DFT results

Cd1 Mg1 Se2 in R3m / GAM / formation energy from the elements -0.67 eV atom⁻¹
Bi1 Li1 O6 Ti2 in P4mm / SevenNet-0 (machine-learned potential) / formation energy from the elements -2.49 eV atom⁻¹
Ag3 Se4 Ta1 in P-43m / rMS-RPBEl / formation energy from the elements -0.40 eV atom⁻¹
Be2 Li3 Na1 Te4 in Cm / DFT-PBEsol / formation energy from the elements -0.67 eV atom⁻¹
SnGe5Si2 in Cmm2 / LAK (remark: doubtful: it includes the strain energy of another functional's geometry) / formation energy from the elements 0.09 eV atom⁻¹
C4 Nb3 Ta1 in I4/mmm / PET-OMat-S (machine-learned potential) / formation energy from the elements -0.55 eV atom⁻¹
Hg1 Mg1 O2 in R-3m / rev-vdW-DF2 / formation energy from the elements -1.69 eV atom⁻¹
PbSn2SSe2 in P-3m1 / DFT (LDA) (remark: doubtful: it includes the strain energy of another functional's geometry) / formation energy from the elements -0.47 eV atom⁻¹
perovskite-type LaRh3B / DFT-r2SCAN / formation energy from the elements -0.73 eV atom⁻¹
Ca2AlNbO6 in I4/m / SevenNet-l3i5 (machine-learned potential) / formation energy from the elements -2.94 eV atom⁻¹
inverse perovskite Sr3PbO / TM / formation energy from the elements -1.52 eV atom⁻¹
Ba1 Li2 S2 in I4/mmm / DFT-r2SCAN / formation energy from the elements -1.87 eV atom⁻¹
Au1 Ca1 Sb1 Sr1 in F-43m / DFT-r2SCAN / formation energy from the elements -1.03 eV atom⁻¹
NbWRuC3 in Amm2 / MS-B86bl / formation energy from the elements 0.05 eV atom⁻¹
Ga5N2P2As in R3m / MACE-MPA-0 (machine-learned potential) / formation energy from the elements -0.21 eV atom⁻¹
Ga2 Ir1 Lu1 Ru1 in I-4m2 / DFT-r2SCAN / formation energy from the elements -0.59 eV atom⁻¹
W3Nb2MoRu3Ni3 in P-1 / PET-OMat-S (machine-learned potential) / formation energy from the elements -0.03 eV atom⁻¹
Pd1 Si1 Zr1 in P-6m2 / DFT-r2SCAN / formation energy from the elements -0.90 eV atom⁻¹
Al1 Cu2 Ga1 Se4 in I-4 / DFT-HSE06 / formation energy from the elements -0.72 eV atom⁻¹
K1 O3 in P2_1 / optB86b-vdW (remark: doubtful: it includes the strain energy of another functional's geometry) / formation energy from the elements -0.77 eV atom⁻¹; vs observed: K1 O3 (I4/mcm): formation enthalpy = -62.2 kcal/mol (298 K)
Al1 As6 In5 in Pmm2 / DFT-PBEsol / formation energy from the elements -0.23 eV atom⁻¹
MgHg2Zn5Te8 in P3m1 / revTPSS (remark: doubtful: it includes the strain energy of another functional's geometry) / formation energy from the elements -0.34 eV atom⁻¹
Nb10CoIr in C2/m / DFT-PBEsol / formation energy from the elements -0.13 eV atom⁻¹
Mn2 Pb2 S3 Te1 in Pm / r²SCAN+rVV10 (remark: not the ground state) / formation energy from the elements -0.71 eV atom⁻¹